Calculated properties

Q: What does r2SCAN ΔSCF on r2SCAN+rVV10 geometries give for a C atom (in C3H9O4Si; bonded to 3 H and O) of the adsorbed product of the step O-SiHMe(OEt)* + O3 → O-SiH(OEt)(OOOMe)* (earlier: SiHMe(OEt)2 binds at O-H and loses OEt as EtOH) on α-cristobalite SiO2(101) slab with single (Q3) silanols at a coverage of 4.9 nm⁻² (areal coverage of 0.61 per square nanometer) (remark: not checked against measurements; the product may have lower forms)?
A: The core-level C 1s binding-energy shift (relative to C bonded to 3 H and Si in gaseous SiHMe(OEt)2) is 1.88 eV, the initial-state part of the C 1s shift (relative to C bonded to 3 H and Si in gaseous SiHMe(OEt)2) is 2.24 eV and the final-state (screening) part of the C 1s shift (relative to C bonded to 3 H and Si in gaseous SiHMe(OEt)2) is -0.36 eV.